DFT results

Calculations on CH3C(CH3)OH* → CH3C(CH3)O* + H* on Mo(110) with rev-vdW-DF2 (remark: not checked against measurements) yield an energy of reaction with all species adsorbed separately of -1.36 eV. With DD-PBE0 + transition-state theory with r2SCAN prefactors, we obtain for low-density a-InGaZnO4 containing one V_O, ρ = 4.75 g cm⁻³ (mean over samples) (remark: a learned potential made the glass; not checked against measurements) a log D (base 10, D in cm²/s) for the +2 charge state at 100 °C of -24.0, a log D (base 10, D in cm²/s) for the +2 charge state at 200 °C of -19.2, a log D (base 10, D in cm²/s) for the +2 charge state at 300 °C of -16.1 and a log D (base 10, D in cm²/s) for the +2 charge state at 400 °C of -13.9. With r2SCAN meta-GGA, we obtain for S at the Rh(111)/TiN(111) coincidence interface with N-terminated TiN (most stable site, one solute atom per 1.00 nm², matched at 16:13 surface cells, rotated by 13.9°, TiN strained by -0.4% and -0.4%) (remark: an idealized interface, with no sites tried inside the TiN) a nearest Rh neighbor distance of the S solute of 2.32 Å, a nearest N neighbor distance of the S solute of 2.85 Å, an atoms-in-molecules (AIM) charge of the S solute atom of -0.30 e and a Voronoi polyhedral volume of the S solute atom of 12.7 Å^3. Calculations on an In atom (bonded to 5 O; to 6 O without the defect; 2.33 Å from the defect) at an O vacancy (charge +2; the missing O was bonded to 2 In and 1 Zn; nearest metals In at 2.1 Å, Zn at 2.2 Å, In at 2.3 Å, Zn at 2.9 Å and In at 2.9 Å) in a-InZnO (In:Zn = 1:1) with LAK on r2SCAN geometries (remark: such values missed their lab check, which had only other elements; a learned potential made the glass) yield a C_Q (e²qQ/h) of ¹¹⁵In of 216 MHz. With HSE06 on r2SCAN geometries, we obtain for Tl_Ga at the (111) CTB in cubic GaSb in F-43m, #216 (a rotation twin, charge 0) (remark: not checked against measurements) a ΔE_seg (site adjacent to the fault plane, nearest position, negative = segregation favored) of -0.024 eV. With HSE06 hybrid DFT, we obtain for nitrogen incorporated in place of oxygen in an amorphous oxide of In, Ga and Zn in the atomic ratio 3:2:1 (at an O site originally bonded to Ga at 1.89 Å, Zn at 1.94 Å, In at 2.18 Å, In at 2.49 Å) (remark: a learned potential made the glass; not checked against measurements, and a related check on crystals missed; a single hole may be bound too weakly; one site in one model) a trap depth E_c − E_t (1+/0) of 0.95 eV, a trap depth E_c − E_t (0/1−) of 0.95 eV, a trap level E_t − E_v (1+/0) of 1.55 eV and a trap level E_t − E_v (0/1−) of 1.55 eV. Calculations on Al(CH3)2Cl(a) → Al(CH3)Cl(a) + CH3(a), RhAl(110), Al/Rh termination with rev-vdW-DF2 (remark: this method puts whole depositions too far uphill) yield an energy of reaction with all species adsorbed separately of -0.15 eV. Calculations on the reaction Hf(NMe2)4 → Hf(NMe2)3* + NMe2* (Hf(NMe2)4 = tetrakis(dimethylamido)hafnium) at a full inhibitor layer of benzotriazole (bound by benzotriazole → C6H4N3* + ½ H2; 4.7 per nm²), less one molecule per cell, on Cu (111), bare (1.48 nm² cell, gas at 10 Pa) with transition-state theory on r2SCAN+rVV10 (remark: not checked against measurements; from a constrained structure, not a true saddle; the final products' energy is unknown; the inhibitors move aside, over an unknown barrier; with estimated vibrations) yield a lg(r_net / s⁻¹) per site, competing pathways excluded, T = 150 °C of -33.9, a lg(r_net / s⁻¹) per site, competing pathways excluded, T = 250 °C of -28.5 and a lg(r_net / s⁻¹) per site, competing pathways excluded, T = 350 °C of -24.7.